BaMo₂F₈ (010) (Immm, #71), 12.5 Å thick film by r²SCAN (remark: not the ground state) => electron affinity 3.51 eV
Heusler Co₂MnGa (Fm-3m, #225), Mn-site Al (Al_Mn), 1-in-8 replacement by PBEsol => density of states within about 0.4 eV of the Fermi level 0.691 states/eV per atom, spin polarisation near the Fermi level 56.98 %, net spin moment of the cell 28.63 μB, largest spin moment on one atom 2.689 μB
BeHg₂Te₃ (100) (Cmc2₁, #36), 6.5 Å thick film by PBEsol => surface energy 0.19 J/m²
YScAuAg (110) (F-43m, #216), 7.4 Å thick film by HISS => density of states within about 0.2 eV of the Fermi level 0.665 states/eV per atom